DFT results

crystal  space group  case  functional  remark  result  experiment
γ-Ge3N4  Fd-3m  -  vdW-DF-C09  doubtful: it includes the strain energy of another functional's geometry  E_f -0.28 eV/atom  Ge3N4 (phase not stated): formation enthalpy -0.099 eV/atom (298 K)
Al₂In₃ScN₆  Cm  neutral antisite In on the Al sublattice (In_Al) (site 2 of 2), calculated in a cell of 36 atoms  GGA-PBEsol  -  average outward displacement of the defect's nearest neighbors 0.206 Å; largest atomic shift in the host crystal 0.230 Å  -
ferroelectric orthorhombic HfO₂  -  -  GGA-PBE  -  E_f -3.54 eV/atom  HfO2 (phase not stated): formation enthalpy -1146 kJ/mol
InGaP2  Pmn21  -  PET-OMAD-S+D3(BJ) (machine-learned potential)  -  E_f -0.24 eV/atom  -
ZnBe₃S₂Se₂  R3m  -  GGA-PBEsol  -  hole effective mass mh* harmonically averaged over directions 0.425 mₑ; shear modulus (VRH average) 47.98 GPa; polycrystalline Young's modulus (Hill) 120.5 GPa; elastic modulus C11 148.7 GPa; elastic modulus C12 47.23 GPa  -
NiRu (101) surface  P4/mmm  thickness t = 4.2 Å  GGA-PBE  -  surface energy 1.94 J/m²  -
AlB3P2As2  R3m  -  PET-OMAD-S (machine-learned potential)  -  atomic volume 14.6 Å^3/atom  -
AlSc₄N₅ (100) surface  C2/m  thickness t = 13.5 Å  optB88-vdW  doubtful: it includes the strain energy of another functional's geometry  surface energy 3.88 J/m²  -
spinel MgY₂S₄  -  -  PET-OMat-S+D3(BJ) (machine-learned potential)  -  longitudinal sound speed in the polycrystalline material 5.472 km/s; transverse wave speed cT in a polycrystalline solid 2.709 km/s; θD^el 313.6 K  -
ZrHfSi₄ (010) surface  Amm2  thickness t = 3.7 Å  GGA-PBE  -  mean distance to the closest neighbouring atom 2.465 Å; separation of the film's two opposite outermost atomic planes 4.724 Å; min. internuclear distance 2.348 Å  -
BP  P6₃/mmc  nanosheet, layer count 1  HSE06 hybrid DFT  -  VBM depth below vacuum 5.42 eV  -
chalcopyrite CdSiAs₂  -  -  GGA-PBEsol  doubtful  ⟨ε∞⟩ 13.73; long-wavelength refractive index n∞ averaged over polarisation directions 3.705  electronic permittivity 11.6 (in the basal plane)
Hg3SeTe2  P3m1  neutral Te vacancy (site 1 of 2), 24-atom cell, from the pure elements  DFT-LDA  doubtful: it includes the strain energy of another functional's geometry  defect formation energy 2.27 eV  -
Ni₄Co₃FeB₄  Amm2  -  GGA-PBEsol  -  electronic density of states near the Fermi level (within about 0.4 eV) 0.893 states/eV per atom; spin polarization near the Fermi level -26.85 %; largest atomic spin magnetic moment 1.909 Bohr magnetons; mixing energy relative to FeNiB and CoNiB in the Fmmm structure 4.764 meV atom⁻¹  -
WTeSe  -  nanosheet  PET-MAD-S 1.6+D3(BJ) (machine-learned potential)  -  ΔE_mix vs. isostructural 2D WTe₂ and 2D WSe₂ -19.93 meV atom⁻¹  -
NbGaC₂  P6₃mc  neutral C vacancy (V_C) (next to 3 Ga and 1 Nb), relative to the pure elements, supercell of 32 atoms  PW91  doubtful: it includes the strain energy of another functional's geometry  defect formation energy 0.37 eV  -